Simulation summary

crystal  space group  case  method  result
Hf3Nb2Ga3  P63/mcm  -  r2SCAN  density 10.52 g/cm³; energy above competing phases -59 meV/atom; cohesive energy 5.59 eV/atom; states at Fermi level 0.36 per eV per atom
hexagonal CaAlSi  #194  face: (0 0 1)  r2SCAN  surface energy of the lowest termination of (001) 0.82 J/m²; work function of the lowest termination of (001) 2.91 eV
trigonal PbLa₂F₂  #164  -  r2SCAN  volume 25.0 Å³/atom
hexagonal GdPdP  #194  -  r2SCAN  density 8.49 g/cm³; energy above competing phases -39 meV/atom; cohesive energy 5.19 eV/atom; states at Fermi level 0.28 per eV per atom
Ac2OsSiAs  P4/nmm  -  r2SCAN  formation energy -1.04 eV/atom
anti-ThCr2Si2-type La₂BiO₂  -  -  r2SCAN+rVV10  density 7.39 g/cm³; energy above competing phases -104 meV/atom; cohesive energy 6.30 eV/atom; states at Fermi level 0.15 per eV per atom
SrCa3O4  Pm-3m  -  r2SCAN  density 3.83 g/cm³; energy above competing phases 45 meV/atom; cohesive energy 5.54 eV/atom
trigonal KLi₃O₂  #157  -  r2SCAN+rVV10  magnetic moment 0.00 μB/atom